Formula, Case, Method, θ_max(H–Si–I) [degrees]
gaseous SiH3I⁻, "doublet, anion of: iodosilane", ωB97X-D3(BJ), 153